Formula & Case & Theory & Remark & Result \\
\hline
the aqueous cleavage of the Ge-N bond of GeF3-NHGe(OH)3 (a cluster model of the oxidised surface of a nitride of Ge) by H3PO4 & 3 further explicit waters, etchant at 1 mol/L, associative path & r2SCAN-D4/SMD//B3LYP-D4 & this method missed its lab check; in ωB97M-V/SMD it lies below a neighboring minimum, so is no barrier from that side & TS3 free energy referenced to the free reactants (Ge-O bond making, 25 °C) -24.5 kJ/mol \\
the aqueous cleavage of the Si-O bond of Si(OH)2F-OSiH3 (a cluster model of SiO2) by water & 1 further explicit water, in pure water, associative path & LC-ωPBE-D3(BJ)/SMD//B3LYP-D4 & this method missed its lab check; in ωB97M-V/SMD it lies below a neighboring minimum, so is no barrier from that side & free energy of the third transition state (Si-O bond breaking) with respect to the isolated reactants at 25 °C 52.7 kJ/mol \\
oxidation of the Ga–P bond in the GaP cluster model Ga(OH)$_2$(H$_2$O)-PH$_2$ by H$_2$O$_2$ in aqueous solution & stepwise oxidation mechanism, 3 additional explicit waters, etchant concentration 1 mol/L & ωB97M-V/C-PCM//B3LYP-D4 & this method missed its lab check; probably too high, as this functional overestimates saddles with a long O-O bond; includes the metal's uptake of water; the metal may hold too few waters & Gibbs free energy of TS3 relative to separated reactants, P-O formation with Ga-P and O-O cleavage and H transfer, at 25 °C 83.0 kJ/mol \\
breaking of the Si-O bond in a cluster model of SiO$_2$, Si(OSiH$_3$)(OH)$_2$-OSiH$_3$, on reaction with H$_3$PO$_4$ in the aqueous phase & 2 extra explicit H2O, [etchant] = 1 M, associative pathway & ωB97M-V/SMD//B3LYP-D4 & this method missed its lab check; in ωB97M-V/SMD it lies below a neighboring minimum, so is no barrier from that side & free energy of the third transition state (Si-O bond breaking) with respect to the isolated reactants at 25 °C 58.7 kJ/mol \\
aqueous-phase reaction of HF plus H$_3$O⁺ with the zirconium silicate model cluster Zr(OSiH$_3$)$_2$(OH)–OSiH$_3$ that breaks the Zr–O bond & via initial addition of the incoming ligand to the metal, 1 M etchant as a preformed complex, 3 added explicit waters & ωB97M-V/SMD//B3LYP-D4 & this method missed its lab check; includes the metal's uptake of water; the metal may hold too few waters; forms with a further bridge, which can be much lower, were left out & free energy of the third transition state (Zr-O bond breaking) with respect to the isolated reactants at 25 °C -66.1 kJ/mol; Gibbs free energy change from the separated reactants to the product complex at 25 °C -76.7 kJ/mol \\
the aqueous cleavage of the Si-O bond of Si(OH)2F-OSiH3 (a cluster model of SiO2) by HF2⁻ & 2 further explicit waters, etchant at 1 mol/L, associative path & DLPNO-CCSD(T)/CBS//B3LYP-D4 plus ωB97M-V/SMD solvation & this method missed its lab check; no saddle was found, so a constrained structure stands in for it & free energy of the third transition state (Si-O bond breaking) with respect to the isolated reactants at 25 °C 32.6 kJ/mol \\
F⁻-induced Si–N bond scission in Si(NH$_2$)$_2$(OH)-NHSiH$_3$ (a cluster representing silicon nitride) in water & cluster-continuum, 1 added explicit waters, etchant at 1 M, addition–elimination via an adduct & ωB97M-V/C-PCM//B3LYP-D4 & this method missed its lab check; in ωB97M-V/SMD it lies below a neighboring minimum, so is no barrier from that side; with so few waters the separated reactants lie too high, so the etchant seems too reactive & free energy of the third transition state (Si-N bond breaking with hydrogen transfer) with respect to the isolated reactants at 25 °C 54.5 kJ/mol \\
Si-H bond of Si(SiH$_3$)$_2$(OH)-H, a cluster model of Si, cleaved in water by OH⁻ with N(CH$_3$)$_4$⁺ & 3 additional explicit water molecules, 1 M preassociated etchant, associative pathway & r2SCAN-D4/SMD//B3LYP-D4 & this method missed its lab check; in ωB97M-V/SMD it lies below a neighboring minimum, so is no barrier from that side & free energy of the H-transfer transition state TS3 relative to the isolated reactants at 25 °C 2.3 kJ/mol \\
hydrolysis of Si(OSiH$_3$)(OH)F–OSiH$_3$ (a cluster mimicking SiO$_2$) at the Si–O bond promoted by H$_3$PO$_4$(aq) & 3 extra explicit H2O, [etchant] = 1 M, associative pathway & ωB97M-V/C-PCM//B3LYP-D4 & this method missed its lab check & free energy of the H-transfer transition state TS3 relative to the isolated reactants at 25 °C 59.1 kJ/mol \\
breaking of the Ga-P bond in a cluster model of GaP, Ga(OH)$_2$(H$_2$O)-PH$_2$, on reaction with HF in the aqueous phase & no added explicit waters, c(etchant) = 1 mol dm⁻³, path starting with coordination of the new group to the metal & ωB97M-V/C-PCM//B3LYP-D4 & this method missed its lab check; in ωB97M-V/SMD it lies below a neighboring minimum, so is no barrier from that side; includes the metal's uptake of water; the metal may hold too few waters & free energy of the third transition state (Ga-P bond breaking) with respect to the isolated reactants at 25 °C -32.5 kJ/mol \\
the aqueous cleavage of the Si-C bond of Si(OH)3-CH3 (a cluster model of a low-k organosilicate) by acid hydrolysis with H3O⁺ & 1 further explicit water, etchant at 1 mol/L, dissociative path & LC-ωPBE-D3(BJ)/SMD//B3LYP-D4 & this method missed its lab check; no saddle was found, so a constrained structure stands in for it; with so few waters the separated reactants lie too high, so the etchant seems too reactive & ΔG‡ of TS3 for Si–O formation with H transfer at 25 °C, measured from the separated reactants 162.0 kJ/mol \\
breaking of the Al-P bond in a cluster model of AlP, Al(OH)$_2$(H$_2$O)-PH$_2$, on reaction with HCl in the aqueous phase & via initial addition of the incoming ligand to the metal, 1 M etchant as a preformed complex, 3 added explicit waters & DLPNO-CCSD(T)/CBS//B3LYP-D4 plus ωB97M-V/SMD solvation & this method missed its lab check; in ωB97M-V/SMD it lies below a neighboring minimum, so is no barrier from that side; includes the metal's uptake of water; the metal may hold too few waters & free energy of the third transition state (Al-P bond breaking) with respect to the isolated reactants at 25 °C -77.2 kJ/mol \\
oxidation of the In–P bond in the InP cluster model In(OH)$_2$(H$_2$O)-PH$_2$ by H$_2$O$_2$ in aqueous solution & 1 extra explicit H2O, etchant concentration 1 mol/L, multi-step oxidative route & ωB97M-V/SMD//B3LYP-D4 & this method missed its lab check; in ωB97M-V/SMD it lies below a neighboring minimum, so is no barrier from that side; includes the metal's uptake of water; the metal may hold too few waters & ΔG(separated reactants → TS3) at 25 °C with 2 H transfers in TS3 -290.0 kJ/mol \\
breaking of the Si-Ge bond in a cluster model of SiGe, SiH$_2$(GeH$_3$)-GeH$_3$, on reaction with HF in the aqueous phase & 6 extra explicit H2O, [etchant] = 1 M, associative pathway & ωB97M-V/SMD//B3LYP-D4 & this method missed its lab check; in ωB97M-V/SMD it lies below a neighboring minimum, so is no barrier from that side & free energy of the H-transfer transition state TS3 relative to the isolated reactants at 25 °C 83.9 kJ/mol \\
breaking of the Ga-P bond in a cluster model of GaP, Ga(OH)$_2$(H$_2$O)-PH$_2$, on reaction with H$_3$PO$_4$ in the aqueous phase & 1 further explicit water, [etchant] = 1 M, path with the metal binding the incoming group first & ωB97M-V/C-PCM//B3LYP-D4 & this method missed its lab check; in ωB97M-V/SMD it lies below a neighboring minimum, so is no barrier from that side; includes the metal's uptake of water; the metal may hold too few waters & free energy of the third transition state (Ga-P bond breaking) with respect to the isolated reactants at 25 °C -40.8 kJ/mol \\
Si–O bond cleavage in Si(OSiH$_3$)F$_2$-OSiH$_3$ (a cluster model of SiO$_2$) by HF$_2$⁻ in aqueous solution & 2 extra explicit H2O, [etchant] = 1 M, associative pathway & r2SCAN-D4/SMD//B3LYP-D4 & this method missed its lab check; in ωB97M-V/SMD it lies below a neighboring minimum, so is no barrier from that side & free energy of the H-transfer transition state TS3 relative to the isolated reactants at 25 °C 5.5 kJ/mol \\
NH$_3$-promoted aqueous hydrolysis of the Si-Si bond of SiH$_2$F-SiH$_3$ (Si cluster model) & 3 extra explicit H2O, [etchant] = 1 M, associative pathway & LC-ωPBE-D3(BJ)/SMD//B3LYP-D4 & this method missed its lab check; in ωB97M-V/SMD it lies below a neighboring minimum, so is no barrier from that side & free energy of the H-transfer transition state TS3 relative to the isolated reactants at 25 °C 39.4 kJ/mol \\
Si-Si bond-breaking attack of HF$_2$⁻(aq) on the Si(SiH$_3$)F$_2$-SiH$_3$ cluster model of silicon & cluster-continuum, 1 added explicit waters, etchant at 1 M, addition–elimination via an adduct & LC-ωPBE-D3(BJ)/SMD//B3LYP-D4 & this method missed its lab check; in ωB97M-V/SMD it lies below a neighboring minimum, so is no barrier from that side; with so few waters the separated reactants lie too high, so the etchant seems too reactive & ΔG(separated reactants → TS3, 25 °C) for Si–F formation coupled with 2 H transfers 70.4 kJ/mol \\
reaction of Si(OH)F$_2$-OH with HF and H$_3$PO$_4$ in water that cleaves its Si-O bond & 3 additional explicit water molecules, 1 M preassociated etchant, associative pathway & ωB97M-V/C-PCM//B3LYP-D4 & this method missed its lab check; a structure keeps a stray imaginary mode & free energy of the third transition state (Si-O bond breaking) with respect to the isolated reactants at 25 °C 28.3 kJ/mol \\
NH$_3$-assisted hydrolysis of the Si-H bond in SiH(GeH$_3$)$_2$-H, a SiGe cluster model, in water & 3 extra explicit H2O, [etchant] = 1 M, associative pathway & LC-ωPBE-D3(BJ)/SMD//B3LYP-D4 & this method missed its lab check; in ωB97M-V/SMD it lies below a neighboring minimum, so is no barrier from that side & free energy of the H-transfer transition state TS3 relative to the isolated reactants at 25 °C 97.6 kJ/mol \\
Si-N bond-breaking reaction in wet etching of silicon nitride (modeled as a Si(NH$_2$)(OH)$_2$-N(SiH$_3$)$_2$ cluster) by aqueous OH⁻ with N(CH$_3$)$_4$⁺ & 3 additional explicit water molecules, 1 M preassociated etchant, associative pathway & ωB97M-V/C-PCM//B3LYP-D4 & this method missed its lab check; in ωB97M-V/SMD it lies below a neighboring minimum, so is no barrier from that side & free energy of the H-transfer transition state TS3 relative to the isolated reactants at 25 °C 2.7 kJ/mol \\
Si-N cleavage reaction in the SiN_x wet etch by aqueous H$_3$PO$_4$ (model cluster SiF$_3$-NHSiH$_3$) & 2 extra explicit H2O, [etchant] = 1 M, associative pathway & ωB97M-V/SMD//B3LYP-D4 & this method missed its lab check; no saddle was found, so a constrained structure stands in for it & free energy of the third transition state (Si-N bond breaking) with respect to the isolated reactants at 25 °C 15.4 kJ/mol \\
wet-etch step in which aqueous HF cleaves the Si-Si bond of the Si(OH)$_3$-Si(SiH$_3$)(GeH$_3$)$_2$ cluster representing SiGe & 3 extra explicit H2O, [etchant] = 1 M, associative pathway & ωB97M-V/C-PCM//B3LYP-D4 & this method missed its lab check; in ωB97M-V/SMD it lies below a neighboring minimum, so is no barrier from that side & free energy of the H-transfer transition state TS3 relative to the isolated reactants at 25 °C 40.5 kJ/mol \\
Si–O scission in Si(OH)$_3$-OH by H$_3$PO$_4$(aq) & 4 extra explicit H2O, [etchant] = 1 M, associative pathway & PBE0-D3(BJ)/SMD//B3LYP-D4 & this method missed its lab check & free energy of the third transition state (Si-O bond breaking) with respect to the isolated reactants at 25 °C 47.9 kJ/mol; Gibbs free energy change from the separated reactants to the product complex at 25 °C 5.5 kJ/mol \\